Calculated properties

| compound | space group | method | compression modulus [GPa] |
|---|---|---|---|
| orthorhombic Mn5FeCo6 | Cmmm | DFT-PBEsol | 225 |
| MgZnSe2 | Pmn21 | SevenNet-0 (machine-learned potential) | 52 |
| MgSc4Ag5 | P4/mmm | PET-OMat-S (machine-learned potential) | 72 |
| trigonal BaSrZn6In | P3m1 | DFT-PBEsol | 48 |
| trigonal PtPd2Ag3 | P-3m1 | EAM (force field) | 153 |
| trigonal In3Ga5N4As4 | P3m1 | SevenNet-0 (machine-learned potential) | 56 |
| CoPTe | Pca21 | SevenNet-0 (machine-learned potential) | 99 |
| tetragonal AgHg2AlTe4 | I-42m | BLYP | 30 |